{"compound": "PbZrSn2O8", "space_group": "Cmm2", "method": "GGA-PBE", "hole effective mass (harmonic mean over directions) [m0]": 1.705}
{"compound": "MgCdSSe", "space_group": "Pmm2", "method": "r²SCAN+rVV10", "hole effective mass (harmonic mean over directions) [m0]": 0.454}
{"compound": "Pb3GeTeSe3", "space_group": "Cm", "method": "GGA-PBE", "hole effective mass (harmonic mean over directions) [m0]": 0.327, "highest phonon frequency at q = 0 for the cell used in the calculation [1/cm]": 176.5, "ΔE_mix vs. R3m Ge4TeSe3 and R3m Pb4TeSe3 [meV atom⁻¹]": 1.358}
{"compound": "ordered Cd0.8Hg0.2Te", "space_group": "Imm2", "method": "GGA-PBE", "hole effective mass (harmonic mean over directions) [m0]": 0.108}